DFT results

At the r2SCAN+U+rVV10 level, CsFeI4 [Pnma, No. 62] shows an E_f of -0.79 eV per atom.

According to r2SCAN+U, Cu3CdTc4O12 [Im-3, No. 204] has a crystallographic density Dx of 6.99 g/cc and a formation energy with respect to competing phases of 6 meV/atom.

According to HSE06+D3, Sc(AsF6)F2 [P-1] has a theoretical VBM–CBM gap of 8.09 eV.

According to DFT-r2SCAN, Ir5Bi [C2/m, No. 12] has an E_f of 0.04 eV per atom.

At the r2SCAN+U level, Ni3NbO6 [P21/c, No. 14] shows a net magnetization of 0.10 Bohr magnetons per atom.

At the r2SCAN+rVV10 level, SrGa2Se4 [I422] shows a mean atomic volume of 26.4 Å³/atom.

According to r2SCAN+rVV10, YRuGaSb3 [P1, No. 1] (no spin) has a mean atomic volume of 24.6 Å³/atom.

According to DFT-r2SCAN, Fe9Al13Ge2 [C2/m, No. 12] has a crystallographic density Dx of 5.54 g/cc, a formation energy with respect to competing phases of 50 meV/atom, an E_coh of 4.20 eV per atom and a Fermi-level density of states of 0.20 per eV per atom.